DFT results

Formula, Space group, System, Method, Mean nearest-neighbour (NN) spacing [Å], Minimum first-shell coordination distance d_min of Si [Å], Maximum first-shell bond length around silicon [Å]
diiron silicide, P-3m1, +0.75% shear strain between [0001] and [11-20], GGA-PBEsol, 2.356, 2.340, 2.407